First-principles data

| formula | system | functional | remark | result |
|---|---|---|---|---|
| Cu on the Si site at the Pnma NiSi(010)/Ta-terminated WC-type TaN(0001) coincidence interface | areal solute density 1/1.42 nm⁻², commensurate 5:19 surface cells, θ = 7.4°, ε(TaN) = 3.5%, -3% | RPBE | not checked against measurements; an idealized interface, with no sites tried inside the TaN | ΔE$_{seg}$ for the lowest-energy segregation site, bulk NiSi substitutional reference (negative = attractive) -0.83 eV |
| substitutional C on an Si site at the coincidence interface between Pnma NiSi(010) and bilayer graphene | substituting for Si 3.5 Å from the interface plane, one solute atom per 1.13 nm², matched at 4:21 surface cells, rotated by 12.6°, graphene strained by 2.4% and 1% | r2SCAN+rVV10 | not checked against measurements; an idealized interface, with no sites tried inside the graphene; a lower, rearranged form isn't counted | segregation energy E$_{seg}$ (zero: solute substituting in bulk NiSi, negative: bound) -1.07 eV |
| Sn substituting for Ni at the (011) twin boundary in MnP-type NiSi | one solute atom per 0.66 nm² | RPBE | not checked against measurements | ΔE$_{seg}$ for the lowest-energy segregation site, bulk NiSi substitutional reference (negative = attractive) -0.82 eV |